[PBEsol ΔSCF on r2SCAN geometries] monoclinic HfO2(010) between TiN(001) electrodes with 3.7 more O per nm², Ti atom (bonded to 5 N at 2.06 to 2.13 Å; 2.2 Å from the defect's centre; 2.1 Å into the electrode from the electrode's outer plane) at an N vacancy (4.2 Å into the electrode from the electrode's outer plane) in a stack (remark: atoms' shifts narrowly missed their lab check; one small model of the interface): core-level Ti 2p binding-energy shift (relative to the same atom without the defect) = -0.31 eV, initial-state part of the Ti 2p shift (relative to the same atom without the defect) = -0.34 eV, final-state (screening) part of the Ti 2p shift (relative to the same atom without the defect) = 0.03 eV
[PBEsol ΔSCF on r2SCAN geometries] monoclinic HfO2(001) between Ti3AlC(001) electrodes, Ti atom (bonded to 2 C at 2.02 Å, 1 O at 2.05 Å and 2 Al at 2.83 to 2.91 Å; bonded to the added O; 2.2 Å into the electrode from the electrode's outer plane) at interstitial O (4.1 Å into the electrode from the electrode's outer plane) in a stack (remark: atoms' shifts narrowly missed their lab check; one small model of the interface; the stack's own moments are left out): core-level Ti 2p binding-energy shift (relative to the same atom without the defect) = 0.27 eV, initial-state part of the Ti 2p shift (relative to the same atom without the defect) = 0.23 eV, final-state (screening) part of the Ti 2p shift (relative to the same atom without the defect) = 0.04 eV
[r2SCAN ΔSCF] rutile TiO2, vacancy–vacancy defect pair (VO–VTi), charge -2, atom: Ti with 5 O at 1.79 to 2.01 Å, 2.2 Å from the defect (remark: such values missed their lab check, which had only other elements): core-level Ti 2p binding-energy shift (relative to the perfect crystal) = -0.35 eV, initial-state part of the Ti 2p shift (relative to the perfect crystal) = -0.47 eV, final-state (screening) part of the Ti 2p shift (relative to the perfect crystal) = 0.12 eV
[r2SCAN ΔSCF] a-HfO2/a-SiO2 between TiN(001) electrodes with 1.7 extra O atoms per nm², Ti atom (bonded to 4 N at 1.98 to 2.11 Å and 1 O at 2.22 Å; 3.4 Å from the defect's centre; in the electrode's outer plane against the amorphous HfO2) at Al on N's site (2.3 Å into the amorphous HfO2 from the electrode's outer plane) in a stack (remark: atoms' shifts narrowly missed their lab check; one small model of the interface; includes a wider rearrangement of the stack; atoms move off their sites): core-level Ti 2p binding-energy shift (relative to the same atom without the defect) = -0.63 eV